First-principles data

At the PBEsol + dilute-defect thermodynamics level, Al4Ca (I4/mmm, No. 139) (Ca-rich by 0.2 at.%) (remark: the same calculation in r2SCAN missed its lab check on diffusion in compounds; a lower path may exist) shows a total effective activation energy (vacancy formation plus migration) for diffusion perpendicular to the c axis by Ca vacancies at 300 °C of 4.81 eV, an Arrhenius activation energy of D⊥c for the Al antisite-vacancy pair at 300 °C, including defect formation and migration of 6.08 eV, a Q2V,eff (⟂ c, 300 °C), E_f,2V + Em,2V of 4.06 eV and an Ea,eff(Ca_i, basal, 300 °C), formation + migration of 3.40 eV.

According to RPBE + dilute-defect thermodynamics, CaSi (Cmcm, No. 63) (Ca-rich by 0.2 at.%) (remark: the same calculation in r2SCAN missed its lab check on diffusion in compounds) has a Q_eff (Ca vacancy, ∥ c, 300 °C), formation plus migration of 3.57 eV, a Q_eff (Si vacancy, ∥ c, 300 °C), formation plus migration of 0.60 eV, an effective activation energy for diffusion along c via the Ca antisite-vacancy pair at 300 °C (formation + migration) of 1.28 eV, a Q2V,eff (∥ c, 300 °C), E_f,2V + Em,2V of 3.07 eV and an apparent activation energy for diffusion parallel to c by the Ca interstitial mechanism at 300 °C, formation and migration energies combined of 3.59 eV.